A neutral native O interstitial (O<sub>i</sub>) in trigonal BaOsTeO<sub>6</sub> (P312) (supercell of 27 atoms) was studied in DFT (PBEsol), where its net spin moment of the cell equals 2.001 μB and its largest spin moment on one atom equals 0.865 μB.
A neutral I vacancy in Rb3OI (P63/mmc) (30-atom cell) was studied in LAK (remark: doubtful: the run may have ended in a false, metastable or unconverged electronic or spin state), where its net spin moment of the cell equals 0.000 μB and its largest spin moment on one atom equals 0.000 μB.
A S substitutional on N (S<sub>N</sub>) (next to 3 Hf and 3 Zr) in rhombohedral Hf<sub>2</sub>Zr<sub>2</sub>VN<sub>5</sub> (R-3m) (on 1 of 20 sublattice sites) was studied in HSE06 hybrid DFT, where its net spin moment of the cell equals 9.741 μB and its largest spin moment on one atom equals 2.154 μB.
A Mn substitutional on W (Mn<sub>W</sub>) in scheelite-type BaWO<sub>4</sub> (on 1 of 4 sublattice sites) was studied in DFT (PBEsol), where its net spin moment of the cell equals 1 μB and its largest spin moment on one atom equals 0.721 μB.
Within DFT (PBEsol), an Ag substitutional on Li (Ag<sub>Li</sub>) in orthorhombic LiMnO<sub>2</sub> (Fddd) (on 1 of 8 sublattice sites) is found to have a net spin moment of the cell of 0.000 μB and a largest spin moment on one atom of 3.217 μB.
P substituting for S (site 2 of 5) in a sheet of ZrSn4S10 (1 in 20) was studied in TM, where its net spin moment of the cell equals 1 μB and its largest spin moment on one atom equals 0.298 μB.
Within r2SCAN+rVV10, a vanadium substitutional on W in monoclinic WMoSTe<sub>3</sub> (Cm) (on 1 of 4 sublattice sites) (remark: doubtful: the moment doesn't fit the electron count, so bands are partly filled on this k-mesh) is found to have a net spin moment of the cell of 0.556 μB and a largest spin moment on one atom of 0.366 μB.
A neutral Co vacancy (V<sub>Co</sub>) in tetragonal Zr<sub>2</sub>Ir<sub>2</sub>CoNiAl<sub>2</sub> (P-4m2) (supercell of 32 atoms) was studied in r2SCAN meta-GGA (remark: doubtful), where its net spin moment of the cell equals 2.209 μB.
Within DFT (PBEsol), a Ga substitutional on Zn (Ga<sub>Zn</sub>) in orthorhombic Mg<sub>2</sub>ZnS<sub>2</sub>Se (Cmc2<sub>1</sub>) (on 1 of 8 sublattice sites) (remark: doubtful) is found to have a net spin moment of the cell of 0.499 μB and a largest spin moment on one atom of 0.122 μB.
Within r2SCAN meta-GGA, a Lu substitutional on Sr (Lu<sub>Sr</sub>) (12-fold site) in Ruddlesden–Popper Sr<sub>3</sub>Ti<sub>2</sub>O<sub>7</sub> (I4/mmm) (on 1 of 6 sublattice sites) (remark: doubtful: the moment doesn't fit the electron count, so bands are partly filled on this k-mesh) is found to have a net spin moment of the cell of 0.747 μB and a largest spin moment on one atom of 0.205 μB.
A Ni substitutional on Ir (Ni<sub>Ir</sub>) in triclinic BaIrO<sub>5</sub> (P-1) (on 1 of 4 sublattice sites) was studied in HSEsol, where its net spin moment of the cell equals 3 μB and its largest spin moment on one atom equals 0.883 μB.
A Rh substitutional on W (Rh<sub>W</sub>) in tetragonal CaWO<sub>4</sub> (I4<sub>1</sub>/a) (25% Rh substitution) was studied in r2SCAN meta-GGA, where its net spin moment of the cell equals 1 μB and its largest spin moment on one atom equals 0.377 μB.